First-principles data

| Compound | Symmetry | System | Theory | Remark | Result |
|---|---|---|---|---|---|
| SiGe etching by aqueous HF2⁻ plus NH4⁺ (cluster Ge(OH)3-SiH3, Ge-Si bond broken) | - | 3 further explicit waters, etchant at 1 mol/L, its parts already together, associative path | r2SCAN-D4/SMD//B3LYP-D4 | this method missed its lab check; the change with temperature is unreliable; ωB97M-V's barriers for Ge and SiGe are far above those from measured etch rates | log10 of the pseudo-first-order Eyring rate constant per bond in s⁻¹ at 80 °C and 1 mol/L preassociated etchant -10.7 |
| Mo3Si | Pm-3n, #223 | Cr diffusion via vacancies, on Mo's site, paired with a vacancy of Mo | DFT (r2SCAN) | not checked against measurements; activation energies built on it missed their lab check | migration barrier in all three dimensions 2.67 eV; maximum saddle-point energy of the dopant-moving jumps, with the lowest dopant–vacancy pair as zero 2.45 eV |
| the transition state of the gas-phase ligand exchange ReCl5 + Al(CH3)3 → Re(CH3)Cl4 + Al(CH3)2Cl | - | triplet path, step 2 of 2 | ωB97X-D3(BJ) | - | Al-Cl internuclear distance for the bond formed in going from reactants to products 2.14 Å; MBO of the Al–Cl bond that forms in the reaction 1.05 |
| wurtzite-structure GaN containing 4.17 at.% beryllium and 4.17 at.% germanium relative to total cations | - | stress-free, one quasi-random Ga44Be2Ge2N48 cell, uniform polarization reversal through the layered hexagonal structure | DFT (r2SCAN) | not checked against measurements | polarisation switching barrier 483.9 meV per formula unit; reaction energy of polarization switching, E_final − E_initial, without dopant rearrangement -0.6 meV per formula unit; P_s along c (ΔP/2) 134.8 μC/cm² |
| YF3(010) with one added YF3 unit | - | reaction Y* + 3 F* + 3 HCl(g) → YCl3(g) + 3 HF(g) at the added Y atom (originally bonded to 6 F), 1.66 nm² cell | RPBE//r2SCAN+rVV10 | r2SCAN+rVV10 missed its lab check on which materials etch | total reaction energy per atom removed 2.19 eV |
| hexagonal La2O3 | P-3m1, #164 | Mn at the La position (Mn_La), charge +2, spin 1, about C3v symmetry, nucleus: Mn with 4 O at 1.68 to 1.73 Å, part of the defect and with the most spin | hybrid DFT (HSE06) | - | ∫(ρ↑ − ρ↓) dV over the atom's Voronoi cell 1.846 electrons; site-projected net spin of s character (PAW sphere) 0.009 electrons; net p-electron spin within the atom's projector augmented-wave sphere -0.005 electrons; d-orbital spin population in the atom's PAW sphere 1.823 electrons |
| pristine Ag(111) | - | ordered monolayer of the phosphonic acid C18H39O3P (R-PO(OH)2 → RPO3* + H2, R = octadecyl), 4.63 molecules per nm², 1 per cell | optB88-vdW on rev-vdW-DF2 geometries | this kind of calculation missed its lab check; such changes were mostly too negative; noisy by about 0.05 eV | WF shift vs. uncoated substrate 0.50 eV |
| fluorite CeO2 | - | P interstitial defect (P_i), in the growth that favours it most, with chemical potentials relative to the elements of -1.75 eV for P | r2SCAN with HSE06 band edges | a lower state may be missing; not checked against measurements | formation energy at the VBM for charge state +3 -2.97 eV; formation energy at the VBM for charge state +2 -0.08 eV; formation energy at the VBM for charge state +1 2.42 eV |